DFT results

According to rev-vdW-DF2, CHCCC(ads) → CCCC(ads) + H(ads) on the Ru(10-15) surface (remark: this method missed its lab check) has an energy barrier for the surface reaction from the adsorbed initial state of 0.62 eV.
According to optB88-vdW//rev-vdW-DF2, the reaction Ta(HI)NI3* → TaNI3* + HI* on N-terminated ε-TaN(10-11) (remark: the same calculation in rev-vdW-DF2 missed its lab check; the path may rise further; only an estimate, as no saddle converged) has an energy barrier for the surface reaction from the adsorbed initial state of 0.00 eV.
According to r²SCAN+rVV10//rev-vdW-DF2, the reaction Cu(hfac)2* → Cu(hfac)* + hfac* on Al-terminated θ-CuAl2(001) precovered with 3.8 C2H5 per nm² (1.83 nm² cell, hfac: hexafluoroacetylacetonate) (remark: the same calculation in rev-vdW-DF2 missed its lab check on clean surfaces' barriers; the surface itself rearranges; further bonds break past the saddle) has an energy barrier for the surface reaction from the adsorbed initial state of 0.38 eV, a transition-state energy relative to the gas-phase reactant of -4.63 eV and a TS energy shift, covered minus clean surface, gas-referenced of 1.33 eV.
According to r²SCAN+rVV10//rev-vdW-DF2, the dissociation of Al(CH3CH(CH2)CH3)3Cl* into Al(CH3CH(CH2)CH3)3* and Cl* on Al/Rh-terminated RhAl(110) (remark: the same calculation in rev-vdW-DF2 missed its lab check; the barrier may be too low, as DFT didn't follow the whole path) has an energy barrier for the surface reaction from the adsorbed initial state of 0.47 eV.
At the RPBE//rev-vdW-DF2 level, SiH2CH3(ads) → CH3(ads) + SiH2(ads) on hexagonal MoSi2(10-11) (Si termination) (remark: the barrier may be far too high, as the path may not begin at the reactant's lowest pose) shows an energy barrier for the surface reaction from the adsorbed initial state of 0.90 eV.
According to rev-vdW-DF2, the reaction ring-C6* → chain-C6* on Si-terminated TaSi2(10-12) (chain-C6: a chain of bare carbon atoms, ring-C6: a ring of bare carbon atoms) (remark: this method missed its lab check; the surface itself rearranges) has an energy barrier for the surface reaction from the adsorbed initial state of 0.63 eV.
At the r²SCAN+rVV10//rev-vdW-DF2 level, SiF3I(ads) → SiF2I(ads) + F(ads) on Si-terminated C54-phase TiSi2(111) (remark: the same calculation in rev-vdW-DF2 missed its lab check; a lower path, on which other bonds change too, may exist; only an estimate, as no saddle converged) shows an energy barrier for the surface reaction from the adsorbed initial state of 0.86 eV and a transition-state energy relative to the gas-phase reactant of 0.51 eV.
According to optB88-vdW//rev-vdW-DF2, the reaction HCHO* → HCO* + H* on N/Ti-terminated TiN(100) (remark: the same calculation in rev-vdW-DF2 missed its lab check) has an energy barrier for the surface reaction from the adsorbed initial state of 1.30 eV and a transition-state energy relative to the gas-phase reactant of -0.10 eV.
At the r²SCAN+rVV10//rev-vdW-DF2 level, the dissociation of adsorbed HCO into adsorbed CO and H on the Co/Si-terminated CoSi2(110) surface (remark: the same calculation in rev-vdW-DF2 missed its lab check; the saddle is mainly another motion than the bond's breaking) shows an energy barrier for the surface reaction from the adsorbed initial state of 0.77 eV.
At the RPBE//rev-vdW-DF2 level, isomerization of the cyclic adsorbate cyclo[C(C)CCHCHCH]* to ring-opened CCHCHCHCC* on Rh(111) shows an energy barrier for the surface reaction from the adsorbed initial state of 0.57 eV.
At the optB88-vdW//rev-vdW-DF2 level, Al(N(CH3)2)Cl2* → Al(N(CH3)2)Cl* + Cl* on the Al/Co-terminated CoAl(110) surface (remark: the same calculation in rev-vdW-DF2 missed its lab check) shows an energy barrier for the surface reaction from the adsorbed initial state of 0.06 eV and a transition-state energy relative to the gas-phase reactant of -2.28 eV.
According to optB88-vdW//rev-vdW-DF2, the dissociation of adsorbed C6H6 into adsorbed cyclo[CCHCHCHCHCH] and adsorbed H on Co(0001) (remark: the same calculation in rev-vdW-DF2 missed its lab check) has an energy barrier for the surface reaction from the adsorbed initial state of 1.06 eV and a transition-state energy relative to the gas-phase reactant of -0.36 eV.